Computed values

1. gaseous Ru(C2H4)(CO)2, name: dicarbonyl(ethylene)ruthenium: CCSD(T)//ωB97X-D3(BJ) (remark: not checked against measurements) vertical ionization energy 8.33 eV, adiabatic ionization energy 7.32 eV, vertical electron affinity 0.83 eV, adiabatic electron affinity 1.52 eV, anion vertical detachment energy 2.89 eV
2. gaseous MnBr(CO)2, name: bromodicarbonylmanganese: B2GP-PLYP-D3(BJ)//ωB97X-D3(BJ) (remark: not checked against measurements; spin-contaminated) vertical ionization energy 7.20 eV, adiabatic ionization energy 6.68 eV, vertical electron affinity 0.95 eV